First-principles data

β-silicon nitride (P63/m), magnesium–carbon complex (Mg_Si–C_Si), charge -1, C1 symmetry, local vibrational mode: the 2nd highest of 3 found about its light atoms
functional: DFT-r2SCAN
remark: further local modes may be missing
isotope shift of the harmonic wavenumber (¹³C in place of ¹²C at the defect's C): -20.8 cm-1
isotope shift of the harmonic wavenumber (¹⁵N in place of ¹⁴N at an N 1.40 Å from the defect's C): -5.2 cm-1

ZnInGaO4 (R3m), Mg on In's site, ordered model, charge -1, no free-carrier scattering, 1e20 defects/cm³
functional: PBEsol (partly with r2SCAN force constants) + T-matrix and Boltzmann transport
remark: the same calculation in r2SCAN missed its lab check on dopants that give free carriers; the defect's scattering is probably a little low; the real, disordered material conducts heat much less well
mean phonon-defect scattering rate (0.5 THz): 0.016 ns⁻¹
mean phonon-defect scattering rate (1 THz): 0.23 ns⁻¹
mean phonon-defect scattering rate (1.5 THz): 1.1 ns⁻¹
mean phonon-defect scattering rate (2 THz): 2.3 ns⁻¹
mean phonon-defect scattering rate (3 THz): 18 ns⁻¹
mean phonon-defect scattering rate (4 THz): 42 ns⁻¹

copper (Cu) (Fm-3m), W_Cu + B_i defect complex, 108-site supercell, 4.12 Å apart, sharing 1 host neighbour, B beside 6 Cu
functional: RPBE on rescaled r2SCAN geometries
remark: not checked against measurements; the lone B has another site of nearly the same energy
binding energy (positive if they attract): 0.040 eV

D022 vanadium trialuminide, (110) top surface, current along [1-11], single crystal with fully diffuse surfaces, D022 structure
functional: r2SCAN + a Boltzmann size-effect model
remark: not checked against measurements; its bulk resistivity comes from a calculation that missed its lab check
thin-film resistivity at 295 K (5 nm thick): 100 μΩ cm
thin-film resistivity at 295 K (10 nm thick): 71.1 μΩ cm
thin-film resistivity at 295 K (20 nm thick): 53.4 μΩ cm

wurtzite GaN in which Zn replaces 12.5% of the cations and 4.17% of the N sites are left vacant for charge compensation, stress-free, one quasi-random Ga42Zn6N46 cell, uniform polarization reversal through the layered hexagonal structure
functional: HSE06 on r2SCAN+rVV10 geometries
computed band gap (at the transition state): 1.20 eV

amorphous Ga2O3 (a-Ga2O3), Ga atom (neighbours O at 1.85, 1.88, 1.89, 1.92 and 2.22 Å; nearest metal Ga at 2.80 Å; 4.99 Å from the defect) at an O vacancy (charge +1; the missing O was bonded to 3 Ga; nearest metals Ga at 1.6 Å, Ga at 2.8 Å, Ga at 2.9 Å, Ga at 3.2 Å and Ga at 3.3 Å)
functional: HSE06 on r2SCAN geometries
remark: a learned potential made the glass; this form is never the stable one in HSE06
net s spin on the atom (in its PAW sphere): 0.004 electrons
net p spin on the atom (in its PAW sphere): 0.003 electrons
net d spin on the atom (in its PAW sphere): 0.001 electrons

alpha-aluminum oxide, carbon incorporated on the oxygen sublattice (C_O), charge 0, spin 1, about C2 symmetry, nucleus: O with 4 Al at 1.85 to 1.98 Å, 2.72 Å from the atom with the most spin, mean of 2 alike
functional: DFT-HSE06
net p spin on the atom (in its PAW sphere): 0.023 electrons

monoclinic ZrO2 (P21/c), interstitial H next to interstitial H, charge -1, spin 1/2, about C1 symmetry, nucleus: Zr with 7 O at 2.06 to 2.28 Å, 3.32 Å from the atom with the most spin
functional: DFT-HSE06
remark: not checked against measurements; this charge is never the stable one
quadrupole coupling eQVzz/h of ⁹¹Zr: -21.8 MHz
field-gradient asymmetry η: 0.03

the gas-phase reaction TaF4(OtBu) → TaF4 + OtBu
functional: ωB97M-V//PBE0-D3(BJ)
remark: not checked against measurements
bond dissociation enthalpy at 298 K: 452.2 kJ/mol
Gibbs energy of reaction at 298 K and 1 bar: 398 kJ/mol
Gibbs energy of reaction at 500 K and 1 bar: 359 kJ/mol
Gibbs energy of reaction at 700 K and 1 bar: 319 kJ/mol

amorphous TiO2 with 4.1 OH per nm², carrying the product of O-H* + MoOF4 → O-MoOF3* + HF, H2 adsorbed, 1.46 nm² cell, gas at 10 Pa
functional: transition-state theory on r2SCAN+rVV10
remark: not checked against measurements; one patch of a glass that a learned potential made; the reference surface relaxed to a lower form
log10 of the equilibrium fractional coverage by the intact molecule, ignoring reactions (250 °C): -8.1

polar orthorhombic (Pca21) ZrO2 with Ca on 3.12% of the cation sites and compensating vacancies on 1.56% of the O sites, clamped to the polar phase's (001) plane at +3% biaxial strain, in its own lowest orientation, one quasi-random Zr31CaO63 cell
functional: r2SCAN+rVV10
volume per cation site: 35.25 Å³
mean in-plane stress (positive if tensile): 8.2 GPa

homogeneous gas-phase silylation step AlH(CH3)2 + SiH2Cl2 → AlH(SiHCl2)(CH3) + CH4
functional: PBE0-D3(BJ)//ωB97X-D3(BJ)
remark: not checked against measurements
activation enthalpy at 298 K (from separated reactants, singlet path): 98.4 kJ/mol

gas-phase dissociation Ga(MeCp)Me2 → GaMe2 + MeCp
functional: PBE0-D3(BJ)//ωB97X-D3(BJ)
remark: not checked against measurements
bond dissociation energy at 0 K: 2.83 eV

silver (Ag) (Fm-3m), Sb substituting for Ag at the (111) coherent twin boundary, relative to its site in the bulk
functional: RPBE on rescaled r2SCAN geometries (VASP)
remark: not checked against measurements
site energy (0.0 Å from the fault's middle, in hexagonal stacking): -0.018 eV
site energy (2.4 Å from the fault's middle, in cubic stacking): -0.010 eV

amorphous indium gallium oxide with an atomic In:Ga ratio of 1:5, O atom (neighbours Ga at 1.87 Å (which has 4 O), Ga at 2.01 Å (5 O), Ga at 2.09 Å (5 O), In at 2.34 Å (6 O); 2.43 Å from the defect) at interstitial H (charge -1; as H on metal; nearest metals Ga at 1.7 Å, In at 2.3 Å, Ga at 2.5 Å, In at 2.8 Å and In at 3.1 Å)
functional: LAK on r2SCAN geometries
remark: such values missed their lab check; a learned potential made the glass; usually not the lowest form at this charge
quadrupole coupling C_Q of ¹⁷O: -2.18 MHz
field-gradient asymmetry η: 0.20

clean TiSi2(001) with the C54 structure, reaction [C4H9O3P]* + Ru(tmm)(CO)3 → [C4H9O3P]Ru(tmm)(CO)2* + CO (Ru(tmm)(CO)3 = tricarbonyl(trimethylenemethane)ruthenium) at a full inhibitor layer of butylphosphonic acid (bound by BuPO3H2 → PC4H10O3* + H*; 3.8 per nm²), 1.57 nm² cell
functional: rev-vdW-DF2//r2SCAN+rVV10
remark: not checked against measurements; the slab has a lower form
transition-state energy (relative to the separated reactants): 1.59 eV
activation barrier (from the adsorbed state): 2.21 eV
reaction energy (from the separated reactants to the adsorbed products): 1.41 eV
reaction energy (from the separated reactants to the separated products): 1.26 eV